Computed values

Si(SiH$_3$)$_2$F-H + ClO⁻ reaction (aqueous Si-H oxidation, cluster model of Si), 3 more waters included explicitly, 1 mol dm⁻³ etchant, oxidation proceeds stepwise
functional: ωB97M-V/C-PCM//B3LYP-D4
remark: this method missed its lab check; the change with temperature is unreliable; only the oxidant's O transfer was searched, and its Cl transfer may be much faster
log10 of the Eyring rate constant per bond (s⁻¹) at 80 °C and 1 M etchant: 3.7

h-BN in P6$_3$/mmc, Al$_\text{B}$, total magnetic moment 1 μB for q = -1 and 0 μB for q = -2
functional: DFT (r2SCAN)
remark: one charge is never the lowest (negative U); such values missed their lab check
photoluminescence linewidth at 0 K for recombination of a valence-band hole with the defect in charge state -2: 0.58 eV

dissociation of adsorbed Si$_2$Cl$_6$ into SiCl$_2$SiCl$_3$* and Cl* on Si-terminated TaSi$_2$(10-12) bearing 2.6 N(CH$_3$)$_2$ per nm², surface cell area 1.53 nm²
functional: rev-vdW-DF2
remark: this method missed its lab check on clean surfaces' barriers
barrier height from the adsorbed reactant to the transition state: 1.10 eV
TS energy vs. gas-phase reactant: 0.41 eV
transition-state energy relative to that on the clean surface, both referenced to the gas phase: 0.62 eV

inward migration of nitrogen at the Si/Ti-terminated (0001) surface of Ti$_5$Si$_3$, N coverage 4.2 nm⁻² (2 per cell), least strongly bound atom, lowest-energy subsurface site at depth ≤ 2.15 Å → lowest-energy site at depth 2.15–4.3 Å, others stay on the surface
functional: r2SCAN+rVV10 on rescaled rev-vdW-DF2 geometries
remark: not checked against measurements; the slab may have a lower magnetic state
overall barrier height excluding zero-point energy: 2.82 eV

amorphous Ga-Zn oxide (Ga:Zn = 1:1), Ga atom (bonded to 4 O; 2.22 Å from the defect) at an O vacancy (charge +2; the missing O was bonded to 2 Ga and 1 Zn; nearest metals Zn at 2.0 Å, Ga at 2.2 Å, Ga at 2.9 Å, Zn at 3.3 Å and Ga at 3.5 Å)
functional: DFT (r2SCAN)
remark: not checked against measurements; a learned potential made the glass; without the cell's charged background, about 0.2 eV higher per unit of positive charge; with the core hole its sign may differ
ΔE$_B$(Ga 1s, initial state) with respect to the pristine-film Ga average: 0.45 eV
initial-state chemical shift of the Ga 1s XPS binding energy from the same atom's defect-free value: 0.39 eV

amorphous Ga$_2$O$_3$, hydroxyl's O at interstitial H (charge +1)
functional: HSE06 ΔSCF on r2SCAN geometries
remark: a learned potential made the glass; some sites include a lasting rearrangement of the glass
1σ spread of the O 1s core-level binding-energy shift over 31 sites: 0.35 eV

rutile SnO$_2$, Cr$_\text{Sn}$, 1×10^20 uncharged defects per cm³, each with 2 unpaired electrons
functional: HSE06 (partly with r2SCAN force constants) + T-matrix and Boltzmann transport
remark: the same calculation in r2SCAN missed its lab check; leaves out scattering by the defect's spin or reorientation
average inverse relaxation time for phonon-defect scattering at 1.5 THz (mass term only): 0.23 ns⁻¹
average inverse relaxation time for phonon-defect scattering at 2 THz (mass term only): 0.78 ns⁻¹
average inverse relaxation time for phonon-defect scattering at 3 THz (mass term only): 4.8 ns⁻¹
average inverse relaxation time for phonon-defect scattering at 4 THz (mass term only): 22 ns⁻¹
average inverse relaxation time for phonon-defect scattering at 6 THz (mass term only): 45 ns⁻¹
average inverse relaxation time for phonon-defect scattering at 8 THz (mass term only): 32 ns⁻¹

neutral aqueous hydrolysis of ScCl$_2$(H$_2$O)–OSc(OH)$_2$(H$_2$O) (a cluster mimicking Sc$_2$O$_3$) at the Sc–O bond, model with 3 extra explicit waters, bond hydrolysis in pure water
functional: ωB97M-V/SMD//B3LYP-D4
remark: this method missed its lab check; includes the metal's uptake of water; the metal may hold too few waters; forms with a further bridge, which can be much lower, were left out
ΔG$_{RC}$ relative to isolated reactants (T = 25 °C): -115.1 kJ/mol
ΔG‡ (Sc–O cleavage, 25 °C, vs. separated reactants): -54.7 kJ/mol
relative Gibbs energy of the post-reaction complex (25 °C, separated reactants as zero): -73.9 kJ/mol

ZrSi$_2$ in Cmcm, (100) surface plane, C49 structure, axes c < a < b, 16.6 Å slab relaxed in the 1×1 cell, cut through an atomic plane whose atoms are split between the two faces, 1 Zr + 1 Si per cell outermost on one face and 1 Zr + 3 Si per cell on the other, face with 1 Zr + 3 Si per cell outermost, Si atom 0.99 Å below the outermost atom
functional: DFT (r2SCAN)
remark: r2SCAN probably overstates the clean faces' magnetism
atomic displacement along the outward surface normal from the bulk-truncated position: 1.13 Å
in-plane displacement from the bulk position: 2.22 Å
Bader effective charge Q: -0.12 e
shortest Si-Si interatomic distance: 2.399 Å
atomic magnetic moment: 0.00 μB

RhCl3 adsorbed on Rh(111) already carrying 7.0 CH3 adsorbates per square nanometre, simulation cell of 1.01 nm² in the surface plane
functional: optB88-vdW//rev-vdW-DF2
remark: the same calculation in rev-vdW-DF2 missed its lab check on clean surfaces; an adsorbed state may be short-lived; it may split as it lands
change in adsorbate binding energy from the clean surface (positive = weakened, negative = strengthened): 1.16 eV

α-cristobalite SiO2(101) with 4.9 single silanols per nm², band of the Si-O stretch of O bonded to Ru and Si (one mode per cell) at the reacting site after the step O-H* + RuCpEt(CO)2 → O-Ru(C5H5)(CO)2* + C2H6, 1.6 nm² cell
functional: r2SCAN+rVV10
remark: not checked against measurements; the product may have lower forms
infrared intensity per cell for polarization perpendicular to the surface: 330 km/mol

monoclinic HfO2 in P21/c, vacancy of Hf next to a vacancy of O, on the O site with 3 Hf neighbours at a mean 2.08 Å, net spin 0 μB at charge -2 and 1 μB at charge -3, in a metastable form at charge -3
functional: DD-r2SCAN
remark: from an extrapolated curve; such barriers missed their lab check, and real ones can be far lower
classical electron capture barrier at charge -2 from the configuration coordinate diagram: 0.05 eV
Marcus barrier for electron capture in charge state -2: 0.05 eV

gallium zinc oxide (amorphous, 1 Ga per 5 Zn), O atom (bonded to 1 Ga and 2 Zn; 3.34 Å from the defect) at an O vacancy holding one H (charge -1; as H on metal; the missing O was bonded to 1 Ga and 3 Zn; nearest metals Zn at 1.6 Å, Zn at 2.2 Å, Zn at 2.2 Å, Ga at 2.3 Å and Zn at 3.3 Å)
functional: HSE06 on r2SCAN geometries
remark: such values missed their lab check; a learned potential made the glass; it may ionize in a larger cell; metals trap two of the electrons, and in HSE06 such forms are almost never as stable as charge +1
¹⁷O quadrupole coupling constant (C_Q): 5.45 MHz

bare Ir(111), gain peak (mostly the umbrella of CH3 bonded to Pt) in the infrared difference spectrum (after less before, reacting groups only, field normal to the surface, 20 cm-1 line width) of the step Pt(MeCp)Me3 → C9H15Pt* + H* (Pt(MeCp)Me3 dissociates at a C-H bond of the ring's methyl), 1.0 nm² cell
functional: r2SCAN+rVV10
remark: not checked against measurements; the product may have lower forms
per-cell gain in infrared absorption intensity, given as that of one equally tall line: 40 km/mol

loss of one H atom from adsorbed CCHCHCHCHC to the Al/Ru-terminated RuAl(110) surface, leaving CCHCHCCHC* and H*
functional: optB88-vdW//rev-vdW-DF2
remark: not checked against measurements
energy of reaction with all species adsorbed separately: 0.08 eV

SiH$_3$N(CH$_3$)$_2$* on CO-precovered Ni-terminated δ-Ni$_2$Si(100) (cell axes ordered b < a < c, 5.7 CO per nm²), surface cell area 1.05 nm²
functional: rev-vdW-DF2
remark: the layer rearranges into a higher form than its reference, and a lower one may exist; an adsorbed state may be short-lived; it may split as it lands
sum of net atomic Bader charges over the adsorbate: 0.09 e
change in work function due to adsorption: -0.55 eV
top harmonic vibrational frequency of the adsorbed species: 3006 cm⁻¹

O interstitial in amorphous InGaZnO$_4$, at a site where it rests at charge 0 as a peroxide ion, with O bonded to Ga at 2.00 Å, Zn at 2.28 Å, and O bonded to Ga at 1.93 Å, Zn at 2.14 Å, In at 2.43 Å, Fermi level at the conduction band minimum, against ½O2
functional: HISS
remark: a learned potential made the glass; not checked against measurements, and a related check on crystals missed; one site in one model
charged-state formation energy (q = -2): -2.09 eV

zinc-blende GaAs, interstitial Si (Si$_\text{i}$) diffusion, path: the lowest for long-range travel, charge 0
functional: hybrid DFT (HSE06)
remark: a rival form or path lies close; the same calculation in r2SCAN missed its lab check
ΔV$_m$ (> 0 if the migration barrier rises under compression): -2.4 Å^3
biaxial strain sensitivity of the activation energy for migration, (001) plane, tension positive, signed minimum over orientations: -15 meV/%
highest slope of migration energy vs. tensile biaxial strain in the (001) plane among hop orientations: 68 meV/%
minimum strain derivative of the migration barrier over orientations, uniaxial stress along [110] (tensile strain positive): -11 meV/%
largest (most positive) strain coefficient of the migration energy among orientations, under uniaxial tension along [110]: 38 meV/%

Si0.5Ge0.5(100)-(2×1), with one Cl on each dimer atom, etch step (*Si)GeCl3 → *SiCl + GeCl2(g) (GeCl2 leaving; once the site has reacted with 2 Cl2), at the Ge that starts bonded to Cl at 2.18, Cl at 2.18, Cl at 2.20, Cl at 2.77 and Si at 2.53 Å, whose 2.18 Å bond breaks, whose 2.53 Å bond breaks, 1.22 nm² cell
functional: rev-vdW-DF2//r2SCAN+rVV10
remark: not checked against measurements; includes the strain of a crowded layer; may include the relief of strain in an etched pit; one random arrangement of the alloy; other bonds change too
ΔE$_r$ with products still adsorbed: -0.80 eV

zinc-blende ZnS in F-43m, Sc on Zn's site, net spin 0 μB at charge +1 and 1 μB at charge 0
functional: DFT (r2SCAN)
remark: such barriers missed their lab check, and real ones can be far lower
classical electron capture barrier at charge +1 from the configuration coordinate diagram: 0.03 eV
Marcus barrier for electron capture in charge state +1: 0.03 eV

ZrN in Fm-3m, uniaxial strain ε$_{zz}$, z ⊥ (111), ε$_{xx}$ = ε$_{yy}$ = ε$_{xy}$ = 0
functional: DFT (r2SCAN)
remark: past the first instability in r2SCAN
lowest normal-mode frequency of a small supercell at tensile strain ε = 18% (centre-of-mass translations omitted, negative for an unstable mode): -2.05 THz
lowest normal-mode frequency of a small supercell at tensile strain ε = 21% (centre-of-mass translations omitted, negative for an unstable mode): -5.35 THz
lowest normal-mode frequency of a small supercell at tensile strain ε = 24% (centre-of-mass translations omitted, negative for an unstable mode): -7.35 THz
lowest normal-mode frequency of a small supercell at tensile strain ε = 39% (centre-of-mass translations omitted, negative for an unstable mode): -12.27 THz

chromium at the coincidence-lattice interface between Mo(110) and the Si-terminated (111) face of cubic 3C-SiC, Γ = 1/0.84 atoms/nm², 6:5 interface supercell, twisted by 19.5°, SiC lattice strained 2.3% and 0.2%
functional: DFT-PBEsol
remark: not checked against measurements; an idealized interface, with no sites tried inside the SiC
lowest segregation energy, referenced to a substitutional site in bulk Mo (negative values favour segregation): 0.16 eV

H impurity replacing O at the 180° DW on (010) in the polar o-phase (Pca2_1) of Hf$_{0.5}$Zr$_{0.5}$O$_2$, tetragonal mode preserved across the wall, polar layers in registry, layered cation order along c, q = +1, defect at (0.25, 0.75, 0.25) in the nonpolar parent cell, 3-fold coordinated O site, one defect per 53 Å² of wall, wall motion with O remaining in its cation tetrahedron
functional: LDA on r2SCAN+rVV10 geometries
remark: not checked against measurements; uncorrected for its images' field, which can attract the wall; may be far too low, as this method favours a form midway through the step
energy barrier for the domain wall to step through the defect in the easier direction: 0.034 eV
E$_b$ (wall step through the defect, harder direction): 0.072 eV

indium zinc oxide (amorphous, 1 In per 2 Zn), In atom (neighbours O at 2.08, 2.14, 2.15 and 2.18 Å; H at 1.87 Å; nearest metal In at 3.10 Å; 1.87 Å from the defect) at an O vacancy holding two H (charge 0; as two H on metals; the missing O was bonded to 2 In and 2 Zn; nearest metals In at 2.1 Å, Zn at 2.2 Å, Zn at 2.4 Å, In at 2.8 Å and Zn at 3.0 Å)
functional: HSE06 ΔSCF on r2SCAN geometries
remark: not checked against measurements; a learned potential made the glass; includes a lasting rearrangement of the glass
XPS chemical shift ΔE$_b$ of the In 3d level relative to its mean in the defect-free film: 0.07 eV

m-ZrO$_2$ (-111) slab in vacuum (P21/c, 6 cation layers), H$_2$O-covered faces (2 per face), doped with 2 Gd on Zr sites and 1 O vacancy per 44 Å² cell, dopants in the topmost cation layer
functional: r2SCAN on r2SCAN+rVV10 geometries
remark: not checked against measurements
dopant formation energy with bixbyite Gd$_2$O$_3$ as source and monoclinic ZrO$_2$ as sink: -0.204 eV per Gd

clean GaN(10-10) apart from one Sc atom occupying the nearest like top-layer site not bonded to the site, reaction H* + H* → H2(g) (recombinative desorption) at two bonded surface atoms (Ga-H and N-H), 1.32 nm² surface cell
functional: RPBE//r2SCAN+rVV10
remark: not checked against measurements
energy of reaction to the separated products: 1.60 eV
energy of reaction to the adsorbed products (desorption not included): 1.49 eV
energy cost of desorbing the gaseous product from the surface: 0.11 eV

amorphous Ga-Zn oxide (Ga:Zn = 2:1), O atom (bonded to 2 Ga; 2.19 Å from the defect) at an O vacancy holding one H (charge +1; as H on metal; the missing O was bonded to 2 Ga and 1 Zn; nearest metals Ga at 1.8 Å, Zn at 2.1 Å, Ga at 2.7 Å, Ga at 3.6 Å and Ga at 3.6 Å)
functional: DFT (r2SCAN)
remark: not checked against measurements; a learned potential made the glass; without the cell's charged background, about 0.2 eV higher per unit of positive charge; with the core hole its sign may differ
ΔE$_B$(O 1s, initial state) with respect to the pristine-film O average: -0.64 eV
initial-state chemical shift of the O 1s XPS binding energy from the same atom's defect-free value: 0.02 eV

gaseous TiF3(NMe2), name: (dimethylamido)trifluorotitanium
functional: CCSD(T)//ωB97X-D3(BJ)
remark: not checked against measurements; a large triples correction
vertical detachment energy of the anion: 1.69 eV

OH/H-terminated Si(100)-(2×1) (one of each per dimer, all OH on the same side of the dimer row), band of the antisymmetric deformation of CH3 bonded to N (mixed with the antisymmetric deformation of CH3 bonded to C; the lower in wavenumber of 2 such; 3 modes per cell) at the reacting site after the step O-H* + Hf(NEtMe)4 → O-Hf(NEtMe)3* + HNEtMe, cell area 1.2 nm²
functional: r2SCAN+rVV10
remark: the product may have lower forms
harmonic IR band position for out-of-plane polarization: 1450 cm⁻¹
harmonic IR band position for light polarized parallel to the surface: 1442 cm⁻¹

α-Al2O3 in R-3c, Cd on Al's site, charge 0, spin 1/2, about C1 symmetry, nucleus: Cd with 6 O at 2.03 to 2.23 Å, part of the defect, 2.18 Å from the atom with the most spin
functional: DD-PBE0 on HSE06 geometries
Voronoi spin population of the atom: 0.137 electrons

Co in Fm-3m, atomic F adsorbate on the (111)-oriented surface, unreconstructed (332) vicinal face with 11.3 Å terraces, close-packed B ledges (triangular microfacets) decorated with one fluorine atom per 7.3 Å, each attached to 2 Co of the ledge's top edge
functional: RPBE on rescaled PBEsol geometries
remark: not checked against measurements
E − E(most stable terrace site): -0.56 eV

Ti diffusion along the coincidence interface of Rh(111) with Si-terminated 3C-SiC(111), matched at 4:3 surface cells, rotated by 30°, SiC strained by 0.7% and 0.7%
functional: RPBE
remark: the same calculation in r2SCAN missed its lab check; an idealized interface
Q ∥ [-101] (incl. any defect formation): 2.97 eV
Q ∥ [1-21] (incl. any defect formation): 2.97 eV
minimum activation energy over directions, referenced to bulk diffusion: -0.49 eV
Q$_{gb}$ − Q$_v$ + E$_{seg}$ (minimum over directions, E$_{seg}$ < 0 for segregation): -0.60 eV